Calculated properties

K2AuCuO4 (Amm2) was studied in mBJ, where its calculated minimum direct band gap equals 2.219 eV.

Within DFT-PBEsol, Ni2LuB2C (I4/mmm) (uniaxial strain ε = +0.75% along [110]) is found to have a near-Fermi-level density of states (DOS, window half-width ≈ 0.2 eV) of 0.485 states/eV per atom, an energy relative to the unstrained structure of 0.555 meV per atom and a stress along the uniaxial loading direction (positive for tension) of 2.275 GPa.

An atomically thin sheet of ordered Hf0.5Zr0.5SnTe4 (-0.75% equibiaxial in-plane strain) was studied in DFT-r2SCAN, where its WF equals 5.2 eV.

AuSbSn2 (P-3m1) was studied in DFT-PBEsol, where its near-Fermi-level density of states (DOS, window half-width ≈ 0.2 eV) equals 0.477 states/eV per atom.